formula  case  functional  remark  energy of the transition state less that on the clean surface, both relative to the gas [eV]
the reaction Ru(hfac)2(CO)2* → Ru(hfac)2(CO)* + CO* on Ru(0001) precovered with 13.2 Al per nm²  1.59 nm² cell, hfac: hexafluoroacetylacetonate  RPBE//rev-vdW-DF2  the surface itself rearranges; the search may have missed a lower arrangement of the layer; it binds differently on the clean surface  -0.06
reaction Ir(EtCp)(cod)* → Ir(cod)* + (EtCp)* on Ir(211) precovered with 7.7 CO per nm²  1.82 nm² cell, cod: 1,5-cyclooctadiene  optB88-vdW//rev-vdW-DF2  the same calculation in rev-vdW-DF2 missed its lab check on clean surfaces' barriers; the clean surface was searched harder than the layer; DFT didn't follow the whole path; it binds differently on the clean surface  2.54
reaction Rh(hfac)(CO)2* → Rh(CO)2* + hfac* on Rh(211) precovered with 1.1 hfac per nm²  1.78 nm² cell, hfac: hexafluoroacetylacetonate  RPBE//rev-vdW-DF2  DFT didn't follow the whole path; it binds differently on the clean surface; the clean surface's value is doubtful  1.88
reaction Si3H8* → SiH3SiHSiH3* + H* on Si-terminated NiSi2(111) precovered with 1.7 PF3 per nm²  simulation cell of 1.15 nm² in the surface plane  optB88-vdW//rev-vdW-DF2  the same calculation in rev-vdW-DF2 missed its lab check on clean surfaces' barriers; it binds differently on the clean surface  0.00